Computed values

compound, space group, case, functional, lowest of the three local vibrational mode energies of O (host atoms fixed) [meV], intermediate ħω of the three localized O modes in a rigid host lattice [meV], highest vibrational mode energy ħω of O (host atoms fixed) [meV]
Mo3Al, "Pm-3n, No. 223", "O trapped at a vacancy of Mo, O coordinated by 1 Al and 3 Mo", DFT (r2SCAN), 39, 49, 54